Compound	System	Functional	Remark	Mean static electronic polarizability [Å³]
gaseous Y(OH)(OiPr)2	name: hydroxodiisopropoxoyttrium	ωB97M-V without VV10//ωB97X-D3(BJ)	not checked against measurements	18.9